{"formula": "ordered In0.25Ga0.75P0.5Sb0.5", "sg": "R3m, No. 160", "xc": "DFT-LDA", "lowest ω_opt(Γ) (< 0 if imaginary) [1/cm]": 29.84}
{"formula": "Fe2SnI6", "sg": "C2/m, No. 12", "xc": "rVV10", "remark": "doubtful: the run may have ended in a false, metastable or unconverged electronic or spin state", "lowest ω_opt(Γ) (< 0 if imaginary) [1/cm]": -196.3}
{"formula": "ordered Sr0.5Ca0.5AuGa", "sg": "P-3m1, No. 164", "case": "+1.5% uniaxial strain along [1-100], other dimensions held", "xc": "r2SCAN meta-GGA", "lowest ω_opt(Γ) (< 0 if imaginary) [1/cm]": 56.37}
{"formula": "AlCs2Cl5", "sg": "I4mm, No. 107", "xc": "PET-OMAD-S (machine-learned potential)", "lowest ω_opt(Γ) (< 0 if imaginary) [1/cm]": 38.21}
{"formula": "AlBP2", "sg": "R3m, No. 160", "case": "-1% uniaxial strain along [0001]", "xc": "PET-OMat-S (machine-learned potential)", "lowest ω_opt(Γ) (< 0 if imaginary) [1/cm]": 138.5, "mean κ_lat (T = 300 K) [W/mK]": 61.49, "κL perpendicular to c at 300 K [W/mK]": 59.53, "lattice thermal conductivity in the c direction at 300 K [W/mK]": 65.42, "Tr(κL)/3 at 300 K with zero isotopic mass variance [W/mK]": 62.18}
{"formula": "ZnMg2SeTe2", "sg": "I-4m2, No. 119", "xc": "PET-MAD-S 1.6 (machine-learned potential)", "lowest ω_opt(Γ) (< 0 if imaginary) [1/cm]": 56.86}
{"formula": "Al2InMn", "sg": "I4/mmm, No. 139", "xc": "SevenNet-0 (machine-learned potential)", "lowest ω_opt(Γ) (< 0 if imaginary) [1/cm]": 107.9}
{"formula": "Zn3Se2Te", "sg": "Imm2, No. 44", "case": "+3% biaxial strain in the (001) plane, other dimensions held", "xc": "r2SCAN meta-GGA", "lowest ω_opt(Γ) (< 0 if imaginary) [1/cm]": 64.48, "orientationally averaged electronic relative permittivity εr,∞": 7.063, "directionally averaged long-wavelength refractive index": 2.658}
{"formula": "LiMgSeI", "sg": "R3m", "xc": "DFT (PBEsol)", "lowest ω_opt(Γ) (< 0 if imaginary) [1/cm]": 37.50, "orientationally averaged electronic relative permittivity εr,∞": 4.060, "mean κ_lat (T = 300 K) [W/mK]": 4.398, "κL perpendicular to c at 300 K [W/mK]": 5.172, "lattice thermal conductivity in the c direction at 300 K [W/mK]": 2.848, "Tr(κL)/3 at 300 K with zero isotopic mass variance [W/mK]": 4.477}
{"formula": "Hg3BeS2Se2", "sg": "Fmm2, No. 42", "case": "+2% biaxial strain in the (001) plane, other dimensions held", "xc": "r2SCAN meta-GGA", "lowest ω_opt(Γ) (< 0 if imaginary) [1/cm]": 22.43}
{"formula": "AlGa2Sr4", "sg": "R-3m, No. 166", "xc": "SevenNet-0 (machine-learned potential)", "lowest ω_opt(Γ) (< 0 if imaginary) [1/cm]": -30.57}
{"formula": "Ba2PdAgC", "sg": "P4/mmm", "xc": "DFT (PBEsol)", "lowest ω_opt(Γ) (< 0 if imaginary) [1/cm]": 24.68}
{"formula": "AgAlSiTe4", "sg": "I-4", "xc": "PET-MAD-S 1.6+D3(BJ) (machine-learned potential)", "lowest ω_opt(Γ) (< 0 if imaginary) [1/cm]": 45.70, "mean κ_lat (T = 300 K) [W/mK]": 2.366, "κL perpendicular to c at 300 K [W/mK]": 2.319, "lattice thermal conductivity in the c direction at 300 K [W/mK]": 2.460, "Tr(κL)/3 at 300 K with zero isotopic mass variance [W/mK]": 2.403}
{"formula": "Cd4Mg2SeTe5", "sg": "P3m1, No. 156", "xc": "GAM", "lowest ω_opt(Γ) (< 0 if imaginary) [1/cm]": 16.98}
{"formula": "magnesium orthosilicate", "sg": "P-3m1, No. 164", "case": "+3% biaxial strain in the (0001) plane, other dimensions held", "xc": "DFT (PBEsol)", "lowest ω_opt(Γ) (< 0 if imaginary) [1/cm]": 149.4, "orientationally averaged electronic relative permittivity εr,∞": 2.885, "directionally averaged long-wavelength refractive index": 1.699, "linear birefringence (e-ray index minus o-ray index)": 0.018, "lab value": "unstrained Mg2SiO4 (forsterite, Pnma): size of the birefringence 0.035 (at 589 nm, gamma minus alpha); unstrained Mg2SiO4 (olivine): refractive index 1.651 (at 589 nm, mean index)"}
{"formula": "tin monoselenide", "sg": "P3m1, No. 156", "case": "+1.2% biaxial strain in the (0001) plane", "xc": "rVV10", "remark": "doubtful: it relaxed to a cell whose proportions differ from the given one's by over 8%", "lowest ω_opt(Γ) (< 0 if imaginary) [1/cm]": 126.3}
{"formula": "ordered Mg0.5Hg0.5SnTe2", "sg": "P2/m, No. 10", "xc": "DFT (PBEsol)", "lowest ω_opt(Γ) (< 0 if imaginary) [1/cm]": 29.36}
{"formula": "Al4GaInN3P3", "sg": "Cm, No. 8", "xc": "SevenNet-l3i5 (machine-learned potential)", "lowest ω_opt(Γ) (< 0 if imaginary) [1/cm]": 78.51}
{"formula": "Co2GaGe", "sg": "Fm-3m", "case": "+1.5% biaxial strain in the (001) plane", "xc": "HSE06 hybrid DFT", "lowest ω_opt(Γ) (< 0 if imaginary) [1/cm]": 188.3}
{"formula": "NiCu2Y6Mg3", "sg": "Cmmm, No. 65", "xc": "r2SCAN meta-GGA", "lowest ω_opt(Γ) (< 0 if imaginary) [1/cm]": 63.71}
{"formula": "Al2CaAs2", "sg": "R-3m, No. 166", "xc": "PET-OMAD-S (machine-learned potential)", "lowest ω_opt(Γ) (< 0 if imaginary) [1/cm]": 91.09, "mean κ_lat (T = 300 K) [W/mK]": 10.38, "κL perpendicular to c at 300 K [W/mK]": 11.01, "lattice thermal conductivity in the c direction at 300 K [W/mK]": 9.098, "Tr(κL)/3 at 300 K with zero isotopic mass variance [W/mK]": 10.41}
{"formula": "Zn4Hg3Se7", "sg": "R3, No. 146", "xc": "DFT (PBEsol)", "lowest ω_opt(Γ) (< 0 if imaginary) [1/cm]": 30.42}
{"formula": "In3AgNi2", "sg": "Cmmm, No. 65", "xc": "DFT (PBEsol)", "lowest ω_opt(Γ) (< 0 if imaginary) [1/cm]": 64.31, "electron-phonon coupling constant λ": 0.280, "electronic MFP λe (T = 300 K) [nm]": 12.44}
{"formula": "AgAlSe2", "sg": "P3m1", "case": "+0.75% uniaxial strain along [1-100]", "xc": "DFT (PBEsol)", "lowest ω_opt(Γ) (< 0 if imaginary) [1/cm]": 51.97}
{"formula": "α-N", "sg": "Pa-3", "xc": "HSE06+D3", "remark": "doubtful: the result may have an error that comes from the set-up or the analysis", "lowest ω_opt(Γ) (< 0 if imaginary) [1/cm]": -34.49}
{"formula": "ordered Hg0.25Cd0.75S0.5Te0.5", "sg": "P3m1, No. 156", "xc": "SG4", "lowest ω_opt(Γ) (< 0 if imaginary) [1/cm]": 17.61}
{"formula": "Mo4Pt", "sg": "R-3m", "xc": "r2SCAN meta-GGA", "lowest ω_opt(Γ) (< 0 if imaginary) [1/cm]": 105.4}
{"formula": "Rh6Zr2B", "sg": "Fm-3m, No. 225", "xc": "DFT (PBEsol)", "lowest ω_opt(Γ) (< 0 if imaginary) [1/cm]": 123.9, "electron-phonon coupling constant λ": 0.295, "electronic MFP λe (T = 300 K) [nm]": 8.726}
{"formula": "tungsten(III) chloride", "sg": "R-3c, No. 167", "xc": "r2SCAN meta-GGA", "remark": "doubtful: a missing or small moment may come from starting with too little spin, or none", "lowest ω_opt(Γ) (< 0 if imaginary) [1/cm]": 89.38}
{"formula": "Li7P", "sg": "Fm-3m, No. 225", "xc": "DFT (PBEsol)", "lowest ω_opt(Γ) (< 0 if imaginary) [1/cm]": -66.23}
{"formula": "GeBi2Te4", "sg": "R-3m, No. 166", "xc": "DFT-LDA", "lowest ω_opt(Γ) (< 0 if imaginary) [1/cm]": 33.61}
{"formula": "VPd5Zn", "sg": "P4/mmm", "xc": "DFT (PBEsol)", "lowest ω_opt(Γ) (< 0 if imaginary) [1/cm]": 106.3}